Relaxed structures from a DFT study of Zn on Si's site near the interface of amorphous SiO2 on amorphous InGaZnO4 (model 2)

They can include metastable forms and reference structures, such as a clean host or a free molecule. Learned potentials proposed many of the starting structures, and made any amorphous part.

A periodic cell (Ga20In20O150Si34Zn21, charge +1, net moment 1 μB), relaxed in HSE06:
245
Lattice="11 0 0 0 11 0 0 0 26.7144" pbc="T T T"
In 8.197 5.444 0.008
O 6.874 1.199 0.154
O 10.408 7.501 0.236
Zn 8.838 1.042 0.288
O 0.435 6.764 0.527
Zn 5.459 10.953 0.541
Zn 10.579 3.363 0.612
O 7.112 3.732 0.605
O 6.954 6.903 0.813
Zn 2.705 7.453 1.028
O 6.561 9.38 1.015
O 9.521 10.335 1.039
Ga 2.544 10.616 1.044
O 9.384 2.283 1.748
Zn 2.226 2.624 1.709
O 4.099 6.356 1.729
O 1.806 9.067 1.689
O 4.157 0.113 1.945
O 9.064 5.384 2.025
O 1.507 0.863 2.058
O 0.766 4.016 2.085
Zn 10.978 5.911 2.361
Zn 10.502 0.799 2.538
In 8.072 9.579 2.466
In 5.846 6.77 2.628
In 7.938 3.434 2.703
O 1.636 6.776 2.882
O 3.405 3.373 2.966
In 3.071 5.346 3.309
O 7.587 7.756 3.473
Ga 1.793 8.541 3.547
Ga 4.625 10.321 3.518
O 8.942 0.03 3.59
O 6.595 2.142 3.57
O 6.879 5.178 3.673
Ga 8.603 6.066 3.765
O 3.664 8.784 3.814
O 6.442 10.275 3.852
Zn 4.737 2.449 3.997
Zn 1.955 0.695 4.147
In 0.231 3.566 4.074
O 0.265 1.586 4.321
O 10.254 6.58 4.328
O 9.242 3.997 4.39
O 4.586 6.354 4.453
O 0.992 9.933 4.516
O 3.872 0.662 4.557
Ga 7.323 0.823 4.635
Zn 10.058 0.039 5.243
O 1.661 4.689 5.157
Zn 6.961 8.716 5.268
Ga 5.843 5.203 5.357
O 4.605 3.767 5.532
O 1.876 7.77 5.533
Ga 3.813 7.808 5.532
O 8.688 1.372 5.797
O 8.523 9.553 6.045
O 5.14 9.088 6.054
Ga 2.882 3.69 6.238
In 0.321 6.388 6.156
O 6.726 6.784 6.168
O 6.223 1.011 6.338
O 2.536 1.877 6.445
O 7.102 4.269 6.443
Ga 1.195 9.474 6.409
In 9.085 3.303 6.458
In 4.309 0.179 6.589
O 0.146 10.987 6.877
O 9.615 5.349 7.088
O 4.033 6.731 7.07
O 2.778 9.869 7.264
Zn 7.932 0.496 7.45
Ga 0.975 1.517 7.425
Zn 6.235 2.762 7.365
O 10.976 3.064 7.37
Ga 7.815 5.846 7.357
O 10.958 8.354 7.441
Zn 5.621 7.774 7.571
Ga 9.14 8.877 7.606
O 2.903 4.203 7.978
O 8.103 2.377 8.207
O 1.105 6.13 8.208
Ga 3.016 6.046 8.421
O 8.294 7.435 8.362
O 4.446 0.657 8.656
Zn 0.056 4.527 8.686
O 8.438 10.161 8.78
Zn 3.347 2.545 8.926
O 1.67 1.483 9.129
O 5.442 3.119 9.067
O 7.227 5.317 9.088
O 5.466 8.788 9.113
In 3.584 9.743 9.211
Ga 0.691 7.866 9.259
O 2.596 7.785 9.572
O 4.236 5.85 9.846
Ga 8.641 2.759 9.903
Ga 8.748 6.235 9.858
Ga 5.695 4.717 9.955
O 0.517 9.615 10.074
Zn 9.839 10.599 10.094
O 9.981 1.54 10.214
O 9.536 4.439 10.163
O 10.351 7.133 10.267
In 7.009 8.974 10.419
In 5.306 1.404 10.474
Ga 0.712 2.007 10.575
O 3.717 2.671 10.897
O 1.065 3.822 10.889
O 3.49 10.581 11.099
O 7.384 2.197 11.159
Ga 3.728 7.109 11.194
O 7.896 7.153 11.225
O 6.106 10.693 11.338
O 8.713 9.763 11.559
Ga 2.755 3.928 11.72
O 5.953 4.795 11.779
In 1.576 10.13 11.783
O 5.329 7.92 11.917
Zn 10.612 4.7 11.96
O 0.931 1.119 12.153
O 3.025 5.697 12.273
In 9.663 7.979 12.297
O 2.717 8.275 12.319
In 7.623 0.434 12.496
Zn 6.915 3.425 12.728
In 6.702 6.449 12.83
In 4.375 9.669 12.809
O 10.788 6.34 12.868
Zn 1.466 7.084 13.238
O 0.31 9.085 13.33
O 6.192 1.855 13.52
O 2.59 3.46 13.486
O 10.326 3.467 13.631
O 8.071 4.753 13.602
O 2.44 10.493 13.836
O 8.962 0.668 13.921
In 0.952 2.137 13.931
O 8.165 7.62 13.871
O 5.605 10.498 14.2
In 3.467 5.121 14.31
O 5.272 6.269 14.444
Si 1.134 9.874 14.526
Si 9.169 4.089 14.617
Si 5.613 1.004 14.781
O 0.165 0.083 15.042
O 2.18 6.535 15.13
O 4.156 1.55 15.234
Si 9.528 10.962 15.219
Si 8.16 8.108 15.414
O 9.022 9.458 15.438
O 8.311 3.008 15.469
Si 5.292 7.275 15.75
O 4.019 8.272 15.671
O 1.654 2.491 15.762
O 9.86 4.994 15.785
O 6.59 8.192 15.829
O 1.427 8.931 15.793
O 6.588 1.149 16.075
Si 3.184 2.439 16.143
Si 2.519 7.797 16.113
O 3.915 4.001 16.154
Si 7.971 1.848 16.534
O 8.782 7.166 16.543
O 9.172 0.775 16.557
O 5.08 6.249 16.983
Si 9.4 5.803 17.111
Si 4.648 4.768 17.446
O 3.198 1.988 17.678
O 2.54 7.556 17.692
O 5.925 3.951 17.905
O 7.924 2.404 18.043
O 8.306 5.016 18.007
O 10.603 6.193 18.114
O 0.762 0.781 18.301
Si 7.392 3.82 18.579
O 3.576 4.83 18.623
Si 2.001 1.781 18.735
O 9.876 9.772 19.061
O 1.33 3.173 19.208
Si 2.57 7.894 19.273
Si 10.823 0.061 19.417
O 2.973 9.42 19.587
Si 10.823 6.536 19.686
O 1.13 7.463 19.845
O 2.835 1.079 19.93
O 3.655 6.991 20.049
Si 3.703 5.388 20.144
O 9.866 1.133 20.182
O 7.316 3.817 20.188
O 9.628 7.444 20.313
Si 9.217 9.005 20.368
O 10.989 5.112 20.461
O 0.867 10.524 20.544
Si 2.462 10.635 20.533
Si 1.135 3.969 20.602
O 7.6 9.094 20.566
O 5.095 5.003 20.773
O 2.502 4.746 20.994
Si 6.37 4.296 21.415
O 7.669 0.559 21.629
Si 9.29 0.588 21.602
O 9.659 9.967 21.645
O 0.873 2.843 21.726
O 5.451 10.051 21.678
Si 7.05 10.048 21.779
O 2.985 10.643 22.041
O 5.842 3.037 22.288
O 7.081 5.414 22.305
O 9.899 1.491 22.791
Si 4.381 10.486 22.802
Si 0.298 2.252 23.101
O 8.606 7.363 23.333
O 7.396 9.611 23.312
O 4.952 0.827 23.52
O 9.302 4.874 23.479
Si 8.021 5.858 23.531
Si 5.303 2.403 23.655
O 4.101 9.314 23.868
O 1.198 1.196 23.972
Si 8.507 8.76 24.125
O 3.917 3.082 24.2
O 0.297 3.462 24.157
O 0.515 6.106 24.323
O 9.885 9.52 24.426
Si 10.558 4.858 24.481
O 6.433 2.698 24.802
O 7.284 5.754 24.943
Zn 2.164 6.16 25.101
Si 3.968 8.888 25.402
Si 1.046 1.252 25.584
Si 3.449 3.302 25.735
O 7.946 8.495 25.657
O 2.751 7.881 25.763
O 5.33 8.097 25.773
O 10.006 4.676 26.036
O 2.943 4.753 26.052
O 10.606 1.696 26.165
O 2.234 2.237 26.24
O 1.328 10.757 26.188
In 10.685 9.5 26.253
O 3.879 10.204 26.343
Si 6.288 2.659 26.421
Si 6.684 8.198 26.596
O 4.68 2.776 26.704

A periodic cell (Ga20In20O150Si34Zn21), relaxed in HSE06:
245
Lattice="11 0 0 0 11 0 0 0 26.7144" pbc="T T T"
O 6.909 1.256 0.101
In 8.292 5.546 0.05
Zn 8.88 1.14 0.206
Zn 10.625 3.451 0.625
O 7.165 3.784 0.551
O 10.23 7.599 0.616
Zn 5.554 10.979 0.591
O 6.944 6.913 0.845
O 6.659 9.41 1.042
O 9.599 10.527 0.973
Ga 2.59 10.681 1.001
Zn 2.805 7.515 1.054
O 1.843 9.114 1.611
O 9.428 2.346 1.737
Zn 2.227 2.663 1.691
O 4.104 6.325 1.715
O 4.199 0.116 1.937
O 1.543 0.893 2.032
O 0.842 4.129 2.046
O 9.959 8.019 1.996
O 9.047 5.315 2.069
Zn 10.839 6.241 2.341
Zn 10.492 0.779 2.436
In 8.332 9.376 2.385
In 7.906 3.416 2.658
In 5.828 6.732 2.658
O 1.614 6.827 2.768
O 3.431 3.37 2.95
In 2.983 5.33 3.245
O 6.593 2.083 3.508
Ga 1.752 8.588 3.469
Ga 4.63 10.296 3.508
O 7.522 7.677 3.559
O 8.954 10.938 3.565
O 6.819 5.111 3.679
Ga 8.557 6.013 3.805
O 3.63 8.764 3.767
O 6.428 10.213 3.854
Zn 4.75 2.421 3.975
In 0.149 3.645 3.953
Zn 1.949 0.748 4.099
O 0.256 1.651 4.24
O 9.175 3.978 4.4
O 4.511 6.301 4.449
O 10.207 6.504 4.42
O 3.853 0.644 4.533
Ga 7.344 0.735 4.531
O 0.994 9.966 4.48
O 1.629 4.675 5.123
Zn 10.121 0.151 5.152
Zn 6.898 8.707 5.23
Ga 5.794 5.156 5.355
O 4.588 3.703 5.546
O 1.819 7.77 5.496
Ga 3.752 7.768 5.488
O 8.655 1.343 5.73
O 5.063 9.048 6.037
O 8.379 9.568 6.132
Ga 2.842 3.658 6.192
In 0.31 6.355 6.169
O 6.658 6.726 6.198
O 6.192 0.968 6.31
O 2.5 1.847 6.427
In 9.049 3.254 6.436
O 7.073 4.225 6.449
Ga 1.161 9.462 6.369
In 4.28 0.146 6.554
O 0.107 10.975 6.837
O 9.579 5.301 7.139
O 3.956 6.721 7.059
Zn 7.891 0.384 7.347
Zn 6.212 2.691 7.335
O 2.722 9.873 7.262
Ga 0.953 1.49 7.417
O 10.93 3.017 7.376
Ga 7.767 5.793 7.367
O 10.926 8.341 7.439
Zn 5.56 7.748 7.543
Ga 9.104 8.835 7.607
O 2.868 4.163 7.944
O 8.086 2.289 8.181
O 1.075 6.104 8.21
Ga 2.983 5.993 8.407
O 8.264 7.394 8.371
O 4.421 0.626 8.635
Zn 10.968 4.516 8.634
O 8.414 10.114 8.814
Zn 3.33 2.515 8.896
O 5.429 3.08 9.048
O 1.647 1.457 9.124
O 7.207 5.271 9.109
O 5.439 8.744 9.106
Ga 0.673 7.846 9.246
In 3.563 9.714 9.184
O 2.577 7.759 9.573
O 4.197 5.796 9.841
Ga 8.621 2.717 9.863
Ga 8.731 6.202 9.852
Ga 5.667 4.671 9.95
O 0.509 9.592 10.07
Zn 9.84 10.585 10.078
O 9.966 1.519 10.234
O 9.517 4.404 10.163
O 10.338 7.108 10.264
In 7.048 8.978 10.334
In 5.29 1.365 10.443
Ga 0.7 1.995 10.571
O 3.71 2.649 10.878
O 1.06 3.795 10.922
O 7.371 2.175 11.14
O 3.49 10.56 11.079
Ga 3.705 7.09 11.171
O 7.885 7.15 11.208
O 6.111 10.659 11.314
O 8.724 9.751 11.56
Ga 2.759 3.905 11.713
O 5.933 4.77 11.78
In 1.577 10.114 11.769
Zn 10.6 4.683 11.949
O 5.3 7.88 11.912
O 0.934 1.102 12.148
O 3.004 5.682 12.267
In 9.659 7.963 12.279
O 2.703 8.262 12.309
In 7.632 0.418 12.463
Zn 6.925 3.407 12.706
In 6.692 6.441 12.799
In 4.389 9.646 12.774
O 10.775 6.321 12.867
Zn 1.458 7.062 13.217
O 0.305 9.071 13.323
O 6.207 1.837 13.509
O 2.629 3.434 13.487
O 10.343 3.448 13.64
O 8.084 4.729 13.591
O 2.44 10.484 13.825
O 8.942 0.651 13.921
In 0.977 2.123 13.921
O 8.163 7.598 13.86
O 5.597 10.48 14.186
In 3.483 5.116 14.289
O 5.288 6.254 14.437
Si 1.134 9.863 14.509
Si 9.181 4.076 14.613
Si 5.625 0.986 14.765
O 0.165 0.071 15.03
O 2.187 6.52 15.119
O 4.175 1.545 15.227
Si 9.529 10.945 15.207
Si 8.163 8.093 15.398
O 9.036 9.436 15.431
O 8.323 3.002 15.478
O 4.027 8.263 15.64
Si 5.303 7.273 15.731
O 1.674 2.481 15.759
O 9.873 4.988 15.78
O 6.594 8.198 15.814
O 1.433 8.921 15.778
O 6.598 1.129 16.063
Si 3.207 2.44 16.132
O 3.935 4.004 16.146
Si 2.529 7.79 16.087
Si 7.979 1.831 16.527
O 8.767 7.147 16.535
O 9.179 0.756 16.551
O 5.101 6.255 16.973
Si 9.416 5.799 17.106
Si 4.676 4.771 17.432
O 3.237 2 17.671
O 2.57 7.56 17.668
O 5.956 3.956 17.885
O 7.928 2.382 18.04
O 8.347 4.993 18.014
O 10.613 6.223 18.105
O 0.805 0.807 18.307
Si 7.416 3.806 18.573
O 3.619 4.839 18.623
Si 2.048 1.802 18.738
O 9.918 9.806 19.081
O 1.387 3.2 19.206
Si 2.612 7.915 19.244
Si 10.873 0.089 19.43
O 3.018 9.443 19.546
Si 10.862 6.566 19.675
O 1.173 7.489 19.819
O 2.887 1.097 19.93
O 3.699 7.019 20.022
Si 3.753 5.418 20.135
O 9.932 1.174 20.196
O 7.335 3.812 20.181
O 9.689 7.48 20.33
O 0.04 5.14 20.443
Si 9.281 9.043 20.402
O 0.925 10.537 20.539
Si 2.52 10.645 20.52
Si 1.188 4 20.598
O 7.67 9.123 20.61
O 5.154 5.059 20.764
O 2.553 4.782 20.99
Si 6.399 4.298 21.414
O 7.728 0.601 21.63
Si 9.349 0.641 21.62
O 0.921 2.876 21.717
O 5.532 10.05 21.718
O 9.732 10.021 21.665
Si 7.131 10.084 21.824
O 3.054 10.619 22.021
O 5.822 3.033 22.243
O 7.128 5.375 22.335
O 9.94 1.568 22.799
Si 4.435 10.483 22.815
Si 0.347 2.326 23.113
O 8.588 7.391 23.32
O 7.516 9.692 23.352
O 4.976 0.839 23.519
O 9.378 4.937 23.487
Si 5.313 2.42 23.634
Si 8.061 5.871 23.554
O 4.15 9.309 23.879
O 1.234 1.256 23.968
O 0.385 3.567 24.131
O 3.927 3.098 24.173
Si 8.567 8.762 24.174
O 0.574 6.215 24.326
Si 10.634 4.952 24.492
O 9.975 9.422 24.534
O 6.457 2.745 24.751
O 7.349 5.746 24.972
Zn 2.232 6.212 25.087
Si 3.985 8.937 25.428
Si 1.067 1.284 25.585
O 7.91 8.482 25.648
Si 3.477 3.328 25.714
O 2.748 7.942 25.79
O 5.307 8.113 25.858
O 2.978 4.786 26.011
O 10.651 1.825 26.127
O 10.112 4.801 26.054
O 2.28 2.26 26.232
O 1.333 10.792 26.18
O 3.932 10.284 26.317
Si 6.329 2.719 26.376
In 10.765 9.389 26.402
Si 6.691 8.218 26.638
O 4.724 2.835 26.67

A periodic cell (Ga20In20O150Si34Zn21, charge -1, net moment 1 μB), relaxed in HSE06:
245
Lattice="11 0 0 0 11 0 0 0 26.7144" pbc="T T T"
O 4.697 2.807 0.002
Zn 2.838 6.438 0.033
O 6.868 1.218 0.114
In 8.209 5.472 0.089
Zn 8.857 1.253 0.238
O 0.793 7.012 0.228
In 10.776 9.233 0.342
Zn 10.714 3.498 0.608
O 7.14 3.733 0.603
Zn 5.494 10.93 0.596
O 6.755 6.788 0.819
O 6.602 9.364 1.006
Ga 2.522 10.564 1.007
O 9.506 10.678 1.062
O 9.631 8.077 1.624
O 1.547 9.098 1.614
Zn 2.304 2.578 1.738
O 3.846 6.359 1.672
O 9.446 2.472 1.764
O 4.122 0.009 1.93
O 1.52 0.849 2.039
O 0.946 4.082 2.028
Zn 10.751 6.532 1.955
O 9.046 5.405 2.086
In 8.235 9.395 2.422
Zn 10.418 0.837 2.481
In 5.615 6.692 2.617
In 7.907 3.471 2.757
O 3.425 3.412 3
In 2.749 5.357 3.159
O 1.216 6.761 3.184
Ga 1.672 8.537 3.412
O 6.566 2.12 3.537
O 7.296 7.719 3.485
Ga 4.549 10.256 3.535
O 8.874 10.95 3.62
O 6.771 5.144 3.656
Ga 8.466 6.179 3.775
O 3.53 8.726 3.755
O 6.351 10.244 3.848
In 0.133 3.629 3.878
Zn 4.72 2.45 4.022
Zn 1.884 0.671 4.064
O 0.217 1.636 4.24
O 9.222 4.05 4.426
O 4.396 6.255 4.404
O 3.79 0.647 4.518
O 0.961 9.913 4.492
Ga 7.283 0.747 4.556
O 9.723 6.892 4.828
Zn 10.065 0.164 5.172
O 1.523 4.646 5.166
Zn 6.819 8.704 5.206
Ga 5.734 5.175 5.336
Ga 3.676 7.724 5.482
O 4.567 3.696 5.632
O 8.611 1.382 5.74
O 1.789 7.758 5.679
O 4.963 9.042 6.014
In 0.209 6.377 6.13
Ga 2.785 3.673 6.206
O 6.596 6.74 6.178
O 8.229 9.629 6.17
O 6.13 0.989 6.293
In 9.044 3.272 6.447
O 7.063 4.248 6.403
Ga 1.123 9.446 6.383
In 4.213 0.174 6.544
O 2.494 1.853 6.481
O 0.065 10.973 6.831
O 3.963 6.657 7.043
O 9.552 5.263 7.242
Zn 7.825 0.405 7.348
Zn 6.153 2.741 7.279
Ga 7.745 5.813 7.319
O 2.655 9.948 7.3
Ga 0.933 1.462 7.436
O 10.89 2.97 7.447
Zn 5.512 7.756 7.524
O 10.858 8.379 7.483
Ga 9.044 8.846 7.571
O 2.784 4.158 7.972
O 8.028 2.294 8.182
O 1.04 6.128 8.211
Ga 2.942 5.995 8.388
O 8.212 7.41 8.355
O 4.423 0.629 8.635
Zn 10.977 4.517 8.628
O 8.377 10.119 8.823
Zn 3.303 2.5 8.881
O 5.395 3.098 9.021
O 1.631 1.413 9.148
O 7.18 5.275 9.078
O 5.405 8.736 9.101
Ga 0.635 7.84 9.225
In 3.541 9.728 9.175
O 2.557 7.771 9.565
Ga 8.604 2.72 9.842
O 4.168 5.795 9.827
Ga 8.708 6.189 9.811
Ga 5.646 4.684 9.923
O 0.473 9.569 10.1
Zn 9.824 10.578 10.053
O 9.481 4.396 10.191
O 9.932 1.511 10.254
O 10.312 7.086 10.258
In 7.047 8.981 10.286
In 5.304 1.38 10.409
Ga 0.67 1.985 10.568
O 3.703 2.636 10.87
O 1.04 3.781 10.926
O 7.353 2.171 11.128
Ga 3.686 7.101 11.137
O 3.474 10.561 11.074
O 7.871 7.15 11.181
O 6.101 10.656 11.299
O 8.715 9.742 11.554
Ga 2.749 3.899 11.686
O 5.926 4.767 11.763
In 1.568 10.111 11.763
Zn 10.568 4.68 11.93
O 5.284 7.868 11.902
O 0.913 1.094 12.15
O 2.987 5.681 12.238
In 9.659 7.952 12.239
O 2.699 8.263 12.302
In 7.643 0.412 12.429
Zn 6.921 3.405 12.685
In 4.401 9.65 12.737
In 6.693 6.444 12.764
O 10.764 6.31 12.863
Zn 1.45 7.052 13.178
O 0.304 9.061 13.326
O 6.239 1.826 13.508
O 2.646 3.432 13.47
O 10.344 3.429 13.641
O 8.079 4.705 13.607
O 2.439 10.491 13.819
O 8.916 0.599 13.933
In 0.991 2.123 13.906
O 8.181 7.566 13.853
In 3.51 5.123 14.235
O 5.589 10.466 14.178
O 5.315 6.246 14.42
Si 1.14 9.856 14.499
Si 9.184 4.048 14.616
Si 5.637 0.971 14.746
O 0.168 0.058 15.036
O 2.204 6.512 15.074
O 4.187 1.55 15.188
Si 9.535 10.904 15.206
Si 8.193 8.052 15.391
O 9.084 9.383 15.446
O 8.342 2.968 15.489
O 4.056 8.249 15.618
O 1.691 2.489 15.745
Si 5.335 7.263 15.711
O 9.887 4.949 15.793
O 6.626 8.188 15.807
O 1.46 8.914 15.769
Si 2.554 7.773 16.04
O 6.592 1.107 16.063
Si 3.232 2.46 16.085
O 3.971 4.016 16.105
Si 7.984 1.789 16.522
O 8.774 7.099 16.544
O 9.172 0.703 16.556
O 5.152 6.246 16.959
Si 9.438 5.761 17.119
Si 4.717 4.76 17.4
O 3.289 2.038 17.628
O 2.601 7.494 17.614
O 5.991 3.938 17.864
O 7.938 2.333 18.04
O 8.388 4.947 18.043
O 10.639 6.187 18.122
O 0.892 0.797 18.297
Si 7.439 3.76 18.574
O 3.663 4.827 18.596
Si 2.135 1.801 18.715
O 10.047 9.771 19.124
Si 2.688 7.885 19.173
O 1.467 3.163 19.257
Si 10.996 0.068 19.439
O 3.106 9.423 19.414
Si 10.96 6.517 19.68
O 1.267 7.454 19.787
O 3.029 1.077 19.853
O 3.787 7.021 19.964
Si 3.834 5.421 20.1
O 10.06 1.145 20.222
O 7.358 3.732 20.184
O 9.834 7.443 20.394
Si 2.678 10.619 20.424
O 0.146 5.103 20.461
Si 9.461 9.009 20.468
O 1.085 10.528 20.52
Si 1.302 3.976 20.647
O 5.256 5.09 20.691
O 7.868 9.062 20.751
O 2.665 4.779 20.987
Si 6.44 4.292 21.401
O 7.912 0.541 21.746
Si 9.523 0.617 21.664
O 9.956 10.002 21.712
O 1.073 2.873 21.796
O 5.803 9.978 21.889
O 3.286 10.563 21.885
Si 7.392 10.011 21.997
O 5.798 3.099 22.279
O 7.205 5.361 22.3
O 10.076 1.564 22.828
Si 4.595 10.505 22.798
Si 0.479 2.307 23.184
O 8.727 7.217 23.426
O 5.024 0.898 23.478
O 7.926 9.631 23.496
O 9.349 4.697 23.554
Si 8.099 5.716 23.591
Si 5.298 2.478 23.674
O 4.259 9.38 23.861
O 1.291 1.182 24.034
O 0.548 6.115 24.047
O 3.903 3.102 24.235
O 0.469 3.519 24.223
Si 8.761 8.527 24.358
Si 10.665 4.895 24.485
O 6.44 2.764 24.796
Zn 0.918 7.742 24.772
O 10.269 8.865 24.91
O 7.322 5.628 24.974
O 2.721 7.941 25.423
Si 3.979 8.933 25.363
Si 1.05 1.192 25.656
O 7.937 8.306 25.736
Si 3.415 3.275 25.781
O 5.271 8.07 25.818
O 10.655 1.842 26.149
O 2.8 4.657 26.144
O 10.149 4.908 26.071
O 1.227 10.692 26.234
O 2.304 2.117 26.278
O 3.871 10.233 26.307
Si 6.291 2.685 26.421
Si 6.629 8.14 26.659

A periodic cell (Ga20In20O150Si34Zn21, charge -1, net moment 1 μB), relaxed in HSE06:
245
Lattice="11 0 0 0 11 0 0 0 26.7144" pbc="T T T"
In 8.156 5.482 0.009
In 10.82 9.122 0.026
O 6.928 1.211 0.131
Zn 8.911 1.139 0.212
O 0.753 7.041 0.17
Zn 10.658 3.437 0.593
O 7.124 3.742 0.589
Zn 5.596 10.904 0.645
O 6.727 6.811 0.767
Zn 2.639 7.424 0.94
O 6.775 9.377 1.005
Ga 2.603 10.628 1.008
O 9.674 10.606 1.021
O 9.847 8.071 1.596
O 1.796 9.074 1.638
Zn 2.294 2.624 1.683
O 9.442 2.4 1.757
O 3.961 6.355 1.758
Zn 10.787 6.421 1.871
O 4.205 0.067 1.955
O 0.909 4.082 1.976
O 9.038 5.387 2.029
O 1.581 0.867 2.051
Zn 10.501 0.799 2.431
In 8.442 9.342 2.379
In 5.734 6.727 2.644
In 7.918 3.458 2.693
O 3.418 3.381 2.999
O 1.384 6.778 2.959
In 2.867 5.337 3.242
O 6.592 2.118 3.522
O 7.432 7.709 3.484
Ga 1.696 8.541 3.5
Ga 4.588 10.278 3.548
O 8.921 10.936 3.59
O 6.814 5.14 3.659
In 0.156 3.642 3.849
Ga 8.559 6.113 3.764
O 3.575 8.751 3.797
O 6.379 10.234 3.88
Zn 4.747 2.433 4.002
Zn 1.929 0.72 4.071
O 0.248 1.657 4.231
O 9.235 4.073 4.39
O 3.821 0.654 4.543
Ga 7.332 0.736 4.51
O 4.464 6.28 4.453
O 0.965 9.954 4.492
O 9.911 6.842 4.691
Zn 10.107 0.179 5.144
O 1.575 4.663 5.13
Zn 6.88 8.714 5.189
Ga 5.785 5.168 5.33
Ga 3.725 7.756 5.5
O 4.59 3.703 5.598
O 1.799 7.773 5.57
O 8.638 1.385 5.709
O 5.029 9.054 6.043
Ga 2.818 3.671 6.19
In 0.243 6.376 6.151
O 6.635 6.744 6.185
O 8.297 9.622 6.161
O 6.165 0.992 6.306
In 9.06 3.278 6.416
O 7.085 4.245 6.413
Ga 1.136 9.466 6.379
O 2.509 1.86 6.474
In 4.264 0.154 6.553
O 0.08 10.987 6.833
O 3.953 6.721 7.074
O 9.564 5.28 7.211
Zn 7.858 0.404 7.323
Zn 6.185 2.728 7.288
Ga 7.758 5.811 7.335
O 2.687 9.911 7.281
Ga 0.944 1.485 7.421
O 10.91 2.999 7.414
Zn 5.555 7.763 7.532
O 10.895 8.376 7.473
Ga 9.075 8.854 7.585
O 2.822 4.171 7.95
O 8.063 2.3 8.166
O 1.051 6.127 8.208
Ga 2.955 5.998 8.398
O 8.24 7.414 8.363
O 4.42 0.622 8.64
Zn 10.965 4.524 8.626
O 8.393 10.127 8.821
Zn 3.315 2.506 8.867
O 5.412 3.092 9.023
O 1.637 1.433 9.133
O 7.181 5.288 9.086
O 5.418 8.73 9.117
Ga 0.647 7.848 9.237
In 3.55 9.717 9.177
O 2.558 7.77 9.581
Ga 8.605 2.725 9.838
O 4.165 5.789 9.841
Ga 8.71 6.203 9.827
Ga 5.646 4.681 9.925
O 0.482 9.583 10.091
Zn 9.832 10.591 10.06
O 9.941 1.524 10.245
O 9.486 4.407 10.177
O 10.32 7.096 10.264
In 7.059 8.994 10.292
In 5.295 1.376 10.417
Ga 0.679 1.994 10.557
O 3.702 2.646 10.86
O 1.042 3.791 10.919
O 7.356 2.178 11.125
O 3.476 10.558 11.076
Ga 3.682 7.098 11.154
O 7.868 7.159 11.191
O 6.103 10.659 11.305
O 8.72 9.752 11.556
Ga 2.751 3.906 11.684
O 5.919 4.769 11.763
In 1.568 10.111 11.766
Zn 10.573 4.691 11.925
O 5.274 7.867 11.918
O 0.913 1.095 12.135
O 2.977 5.684 12.249
In 9.649 7.96 12.255
O 2.689 8.264 12.313
In 7.638 0.424 12.433
Zn 6.909 3.407 12.687
In 6.679 6.443 12.773
In 4.39 9.647 12.75
O 10.754 6.316 12.868
Zn 1.438 7.061 13.196
O 0.294 9.064 13.329
O 6.207 1.829 13.497
O 2.634 3.43 13.463
O 10.325 3.445 13.622
O 8.062 4.72 13.596
O 2.427 10.493 13.821
O 8.928 0.631 13.916
In 0.965 2.13 13.885
O 8.158 7.578 13.851
O 5.57 10.473 14.188
In 3.482 5.121 14.252
O 5.292 6.239 14.43
Si 1.128 9.859 14.505
Si 9.169 4.063 14.603
Si 5.609 0.983 14.746
O 0.155 0.061 15.035
O 2.182 6.515 15.091
O 4.158 1.558 15.194
Si 9.522 10.923 15.196
Si 8.169 8.068 15.389
O 9.042 9.41 15.422
O 8.324 2.978 15.466
O 4.034 8.246 15.633
O 1.645 2.5 15.723
Si 5.309 7.255 15.724
O 9.868 4.963 15.78
O 6.603 8.176 15.816
O 1.444 8.919 15.776
O 6.574 1.126 16.053
Si 3.182 2.455 16.084
O 3.92 4.011 16.119
Si 2.531 7.775 16.063
O 9.153 0.719 16.543
Si 7.967 1.806 16.509
O 8.78 7.128 16.531
O 5.109 6.238 16.969
Si 9.416 5.775 17.106
Si 4.675 4.752 17.41
O 3.195 2.01 17.619
O 2.57 7.505 17.638
O 5.954 3.923 17.846
O 7.929 2.355 18.023
O 8.334 4.974 18.001
O 10.607 6.178 18.123
O 0.764 0.802 18.309
Si 7.408 3.776 18.549
O 3.632 4.806 18.615
Si 2.025 1.793 18.699
O 1.382 3.175 19.226
Si 2.635 7.877 19.207
O 9.931 9.766 19.151
Si 10.883 0.062 19.464
O 3.049 9.411 19.469
Si 10.896 6.516 19.689
O 2.918 1.076 19.835
O 1.207 7.446 19.8
O 3.726 6.993 19.991
Si 3.778 5.393 20.124
O 7.329 3.763 20.152
O 9.951 1.125 20.267
O 9.753 7.43 20.383
Si 2.582 10.628 20.44
O 0.076 5.101 20.469
Si 9.361 8.991 20.499
O 0.99 10.51 20.517
Si 1.221 3.96 20.632
O 5.183 5.048 20.747
O 7.767 9.032 20.786
O 2.59 4.751 20.99
Si 6.439 4.304 21.396
Si 9.423 0.582 21.713
O 9.857 9.973 21.744
O 7.81 0.501 21.797
O 0.983 2.842 21.764
O 5.668 9.914 21.888
O 3.194 10.657 21.895
Si 7.258 9.971 22.032
O 7.224 5.413 22.226
O 5.879 3.077 22.283
Si 4.487 10.489 22.809
O 10.009 1.538 22.861
Si 0.42 2.287 23.172
O 8.748 7.298 23.377
O 5.037 0.852 23.479
O 9.406 4.82 23.451
Si 8.12 5.803 23.512
O 7.713 9.59 23.547
Si 5.35 2.427 23.653
O 4.016 9.391 23.86
O 1.288 1.195 24.01
O 3.949 3.069 24.184
O 0.44 3.531 24.181
O 0.559 6.16 24.34
Si 8.773 8.611 24.328
Si 10.624 4.889 24.506
O 6.478 2.71 24.79
O 10.155 9.251 24.776
O 7.319 5.62 24.872
Zn 2.185 6.199 25.191
Si 4.114 8.943 25.387
Si 1.082 1.173 25.632
O 5.601 8.345 25.577
Si 3.465 3.261 25.725
O 3.052 7.809 25.738
O 8.158 8.149 25.792
O 2.934 4.7 26.031
O 10.022 4.766 26.041
O 10.681 1.8 26.13
O 2.311 2.159 26.249
O 1.335 10.701 26.245
Si 6.319 2.657 26.411
O 3.986 10.223 26.362
Si 6.784 8.182 26.623
O 4.717 2.774 26.686
